First-principles data

Crystal, System, Theory, Remark, "Reaction energy of filling the O vacancy (negative if favourable) (from ½F2, charge 0 when empty and +1 when filled, Fermi level at the conduction band minimum) [eV]", "Reaction energy of filling the O vacancy (negative if favourable) (from ½F2, charge +2 when empty and +1 when filled, Fermi level at the conduction band minimum) [eV]"
substitutional fluorine impurity (F_O) in amorphous InGaZnO4, "at an O site originally bonded to Ga at 1.82 Å, In at 2.10 Å, In at 2.11 Å", HISS, a learned potential made the glass; not checked against measurements; one site in one model, -4.71, -5.74